DFT results

Within harmonic transition-state theory on rev-vdW-DF2, the reaction SiH* → H* + Si* on Si-terminated Mo3Si(110) precovered with 5.9 O per nm² (1.35 nm² cell) (remark: this method missed its lab check on clean surfaces' barriers; the layer rearranges into a higher form than its reference, and a lower one may exist) is found to have a log10(k_f/s⁻¹) at 200 °C of 8.2, a log10(k_f/s⁻¹) at 300 °C of 9.0, a log10(k_f/s⁻¹) at 400 °C of 9.6 and a log10 of the reverse reaction rate per site in s⁻¹ at unit coverages and 300 °C of 9.7.
Within HSE06 on r2SCAN+rVV10 geometries, wurtzite BeO (stress-free, uniform polarization reversal through the layered hexagonal structure) (remark: the band's highest image may be no saddle) is found to have a calculated E_g (at the transition state) of 8.11 eV.
The etch step *W + *OH + HF(g) → *W-F + H2O(g) (HF turning OH into H2O; once the site has reacted with 1 HF) on clean m-WO3(001) (1.08 nm² cell) was studied in transition-state theory on HSE06-D3(BJ)//r2SCAN+rVV10 (remark: not checked against measurements; the barrier may be largely the molecule's release from another site; the products lie above the transition state), where its log10 of the reaction rate per free site (s⁻¹) from the gas at 1 Torr and 600 °C equals 4.6.
the surface reaction NH* + O* → OH* + N* at the Si-terminated HfSi(210) facet (axis convention b < c < a) was studied in r2SCAN+rVV10//rev-vdW-DF2 (remark: not checked against measurements), where its ΔE_rxn (species adsorbed separately) equals 1.20 eV.